Calculated properties

HSE06 hybrid DFT gives an O vacancy with added H near the interface of SiO2 on the polar faces of GaN (5.8 Å into the amorphous SiO2 from interface 1, the Ga face, (0001), of GaN against SiO2) (remark: one site in one model; this method missed its lab check) a +1/-1 trap level above the GaN valence band edge of 3.10 eV.